DFT (r2SCAN) run on o-hafnium oxide (Pca2_1), native oxygen interstitial paired with a native oxygen interstitial, charge +2, at a 3-fold site of O, C1 symmetry, atom: the O with the shortest nearest-neighbour distance of the defect's 3, with 1 O and 4 Hf as neighbours finished: single-atom spring constant k_max along the stiffest direction with all other atoms clamped = 34.0 eV/Å², on-site IFC (intermediate axis, other atoms fixed) = 14.0 eV/Å², on-site force constant along the softest direction (all other atoms fixed) = 5.17 eV/Å²